Calculated properties

lanthanum indium nitride (La$_6$In$_2$N), thin (111)-oriented layer, approximately 12 Å thick, indexed in the unit cell of the ordered structure by DFT (PBEsol) → E$_{vac}$ − E$_F$ 3.05 eV
barium titanium tantalum oxide (Ba$_2$TiTaO$_6$) [Fm-3m], neutral point defect $\mathrm{V_{Ti}}$, 40-atom host supercell by r2SCAN+SOC → near-Fermi-level density of states (DOS, window half-width ≈ 0.4 eV) 0.001 states/eV per atom
tantalum molybdenum carbide (Ta$_2$Mo$_2$C$_3$) [C2/m] by r2SCAN-L (remark: doubtful: it includes the strain energy of another functional's geometry) → heat of formation -0.41 eV per atom
Sc$_2$NiGa intermetallic [P4/mmm] by SevenNet-0 (machine-learned potential) → volume per atom 17.5 Å3/atom